Computed values

r2SCAN+rVV10 gives Ti(SeO$_{3}$)$_{2}$ (P$\bar{3}$) a theoretical VBM–CBM gap of 2.46 eV.

r2SCAN+rVV10 predicts that Tl$_{2}$SnBr$_{6}$ (Fm$\bar{3}$m) has a ΔE$_{f}$ of -0.89 eV/atom.